{"compound": "WMo3S2Se6", "space_group": "Pm", "system": "V substituting for Mo (site 2 of 3), 1 in 6", "method": "r2SCAN+rVV10", "remark": "doubtful: the moment doesn't fit the electron count, so bands are partly filled on this k-mesh", "net spin moment of the cell [μB]": 0.784, "largest spin moment on one atom [μB]": 0.506}
{"compound": "nickel tungstate", "space_group": "P2/c, monoclinic", "system": "copper replacing nickel, 1 in 4", "method": "r²SCAN", "net spin moment of the cell [μB]": 7, "largest spin moment on one atom [μB]": 1.674}
{"compound": "Cd2HgSe3", "space_group": "R3", "system": "Au substituting for Cd (site 1 of 2), 1 in 8", "method": "r²SCAN", "remark": "doubtful", "net spin moment of the cell [μB]": 0.481, "largest spin moment on one atom [μB]": 0.105}
{"compound": "Na2AuCoO4", "space_group": "Amm2, orthorhombic", "system": "neutral cobalt vacancy, 32-atom cell", "method": "GGA-PBEsol", "remark": "not the ground state", "net spin moment of the cell [μB]": 7, "largest spin moment on one atom [μB]": 1.703}
{"compound": "Sn3GeO8", "space_group": "C222", "system": "neutral Sn vacancy (site 1 of 2), 36-atom cell", "method": "LDA", "net spin moment of the cell [μB]": 3.997, "largest spin moment on one atom [μB]": 0.578}
{"compound": "NiMn2Te4", "space_group": "I41/amd, tetragonal", "system": "aluminum replacing nickel, 1 in 4", "method": "HSE", "remark": "doubtful", "net spin moment of the cell [μB]": 27.74, "largest spin moment on one atom [μB]": 4.090}
{"compound": "MnTa2F12", "system": "neutral fluorine vacancy (site 6 of 6) in a sheet, 30-atom cell", "method": "r²SCAN", "net spin moment of the cell [μB]": 11, "largest spin moment on one atom [μB]": 4.417}
{"compound": "trirutile zinc tantalate", "system": "ruthenium replacing tantalum, 1 in 8", "method": "r2SCAN+rVV10", "net spin moment of the cell [μB]": 3, "largest spin moment on one atom [μB]": 1.741}
{"compound": "BaAl4S7", "space_group": "Pmn21, orthorhombic", "system": "phosphorus replacing sulfur (site 3 of 4), 1 in 14", "method": "r²SCAN", "net spin moment of the cell [μB]": 1, "largest spin moment on one atom [μB]": 0.431}
{"compound": "ScRhZn4", "space_group": "F-43m", "system": "neutral Sc-on-Rh antisite, 24-atom cell", "method": "r2SCAN+D3(BJ)-ATM", "remark": "doubtful", "net spin moment of the cell [μB]": 0.370, "largest spin moment on one atom [μB]": 0.117}
{"compound": "NaLiBe2As2", "space_group": "P-3m1", "system": "neutral Be interstitial, 54-atom cell", "method": "r2SCAN+D3(BJ)", "remark": "doubtful: the moment doesn't fit the electron count, so bands are partly filled on this k-mesh", "net spin moment of the cell [μB]": 1.25, "largest spin moment on one atom [μB]": 0.175}
{"compound": "B20 cobalt monosilicide", "system": "nickel replacing silicon, 1 in 16", "method": "LDA", "net spin moment of the cell [μB]": 0.004, "largest spin moment on one atom [μB]": 0.001}